First-principles data

## Ge1 Sb4 Se6 Sn1 Te2, freestanding sheet
PET-OMAD-S (machine-learned potential) results
energy of mixing from SnGeSb4Te8 and SnGeSb4Se8 as such sheets: 24.40 meV/atom